Calculated properties

Ge on Ga's site near the interface of Al2O3 on cation-terminated In0.5Ga0.5As(001), 3.6 Å into the In0.5Ga0.5As from interface 1, the upper cation-terminated (001) face of In0.5Ga0.5As against Al2O3 | TASK (remark: one site in one model; shallow levels aren't counted) | charge state stable throughout the band gap of In₀.₅Ga₀.₅As: 1 e
cubic Sc₂O₃, Mg_Sc-N_O associate, charge 0, on the Sc site with 6 O at 2.08 to 2.16 Å, atom: Mg with 5 O at 1.97 to 2.14 Å, part of the defect | r²SCAN ΔSCF (remark: such values missed their lab check, which had only other elements; the frozen core may make Mg's shifts 10 to 20% too large) | Mg 2p BE shift referenced to the magnesium-on-scandium defect with charge -1: 0.20 eV | Mg 2p BE shift due to initial-state effects, relative to the Mg-on-Sc defect at q = -1: 0.23 eV | final-state component of the Mg 2p CLS (vs. Mg_Sc with q = -1): -0.03 eV
gaseous TaClBr3, name: tribromochlorotantalum | G0W0@ωB97X-D3(BJ)//ωB97X-D3(BJ) (remark: not checked against measurements) | binding energy of occupied level 13, counted from the highest, with levels of like energy grouped: 24.1 eV | binding energy of occupied level 14, counted from the highest, with levels of like energy grouped: 25.1 eV
β-Si3N4(0001) with 6.0 NH2 and 6.0 NH per nm², Cl atom (in Cl4Si2; bonded to Si; one of 4 alike) of the adsorbed product of the step N-Si(SiCl3)Cl2* + H → N-Si(SiCl3)Cl* + HCl (earlier: Si2Cl6 binds at N-H and loses Cl as HCl; SiCl3 = trichlorosilyl), coverage 0.67 per nm² | r²SCAN+rVV10 (remark: the product may have lower forms) | r(Cl-Si): 2.04 Å | height above the topmost non-hydrogen atom of the adsorbate-free surface: 5.0 Å
a-GaZnO (Ga:Zn = 1:1), Zn atom (bonded to 5 O; 2.01 Å from the defect) at an O vacancy (charge +2; the missing O was bonded to 2 Ga and 1 Zn; nearest metals Zn at 2.0 Å, Ga at 2.2 Å, Ga at 2.9 Å, Zn at 3.3 Å and Ga at 3.5 Å) | r²SCAN (remark: such values missed their lab check; a learned potential made the glass) | ⁶⁷Zn quadrupolar coupling constant C_Q: -15.5 MHz | η (EFG): 0.63
the aqueous cleavage of the Si-N bond of Si(NH2)2(OH)-NHSiH3 (a cluster model of silicon nitride) by acid hydrolysis with H3O⁺, 2 further explicit waters, etchant at 1 mol/L, associative path | DLPNO-CCSD(T)/CBS//B3LYP-D4 plus ωB97M-V/SMD solvation (remark: this method missed its lab check; in ωB97M-V/SMD it lies below a neighboring minimum, so is no barrier from that side) | relative Gibbs energy of the third transition state (Si-O bond formation, 25 °C, separated reactants = 0): -43.7 kJ mol⁻¹
La on Ru's site in amorphous Ru70Ta30, mean over sites | r²SCAN (remark: this method missed its lab check; a learned potential made the glass; some hops differ from the host atom's; only 1 site gave a value; sites were chosen for an easy hop of the host's atom) | vacancy-hop activation energy relative to Ru self-diffusion (migration barrier difference minus binding energy): -2.95 eV
TiSi (space group Pnma), P on Si's site near Si on Ti's site | r²SCAN | relaxation volume V_rel calculated with a supercell of 192 lattice sites: 0.8 Å³ | d_min(defect–Si): 2.40 Å | Bader charge on the P point-defect atom: -1.62 e
amorphous In-Ga-Zn oxide (In:Ga:Zn = 3:2:1), In atom (neighbours O at 2.14, 2.14, 2.22, 2.22 and 2.53 Å; H at 1.91 Å; nearest metal Ga at 3.00 Å; 1.91 Å from the defect) at an O vacancy holding two H (charge 0; as two H on metals; the missing O was bonded to 2 In and 1 Ga; nearest metals Ga at 2.0 Å, In at 2.0 Å, In at 2.2 Å, Ga at 3.2 Å and Ga at 3.4 Å) | HSE06 ΔSCF on r²SCAN geometries (remark: not checked against measurements; a learned potential made the glass) | ΔE_B(In 3d) with respect to the pristine-film In average: 0.16 eV
OsAl (space group Pm3̄m), Ni_Al | RPBE on r²SCAN geometries (remark: not checked against measurements) | solution energy of Ni relative to bulk Ni and bulk Al: 1.38 eV
the aqueous cleavage of the Si-O bond of Si(CH3)2(OH)-OSiH3 (a cluster model of a low-k organosilicate) by HF with HCl, 3 further explicit waters, etchant at 1 mol/L, its parts already together, associative path | ωB97M-V/SMD//B3LYP-D4 (remark: this method missed its lab check) | Δ‡G at 25 °C (greatest increase from the reactants or any preceding local minimum): 59.1 kJ mol⁻¹ | log10 k (Eyring, per bond, k in s⁻¹, 25 °C, 1 M preassociated etchant): 2.4
antipolar orthorhombic (Pbca) Hf0.5Zr0.5O2 with Sc on 12.5% of the cation sites and compensating vacancies on 3.12% of the O sites, clamped to the polar phase's (111) plane at -2% biaxial strain, in its own lowest orientation, one quasi-random Hf14Zr14Sc4O62 cell | HSE06 on r²SCAN+rVV10 geometries (remark: not checked against measurements; the polar phase is strongly distorted) | relative energy with respect to the ferroelectric Pca2_1 film: 5.2 meV per formula unit